- AlMo6Pt [#200]: GGA-PBE (remark: doubtful: it includes the strain energy of another functional's geometry) alloy formation enthalpy from the Pm-3n parent compounds Mo3Al and Mo3Pt -8.415 meV per atom